Calculated properties

| Formula | System | Theory | Remark | Quadrupole coupling C_Q of ¹¹⁵In [MHz] | Field-gradient asymmetry η |
|---|---|---|---|---|---|
| InGaZnO4 in a low-density amorphous state at 5.24 g/cm³ | In atom (bonded to 6 O; 3.57 Å from the defect) at interstitial H (charge -1; as a hydroxyl; nearest metals Ga at 2.5 Å, In at 2.6 Å, In at 2.8 Å, In at 2.8 Å and In at 3.1 Å) | r²SCAN | such values missed their lab check, which had only other elements; a learned potential made the glass; metals trap two of the electrons, and in HSE06 such forms are almost never as stable as charge +1; the sign means little, as η is near 1 | 189 | 0.97 |